Formula	Symmetry	Theory	Remark	Enthalpy of mixing ΔH_mix from the Pnma end members BaCaSn and SrCaSn [meV per atom]
Ba3SrCa4Sn4	Pm	WC	doubtful: it includes the strain energy of another functional's geometry	2.136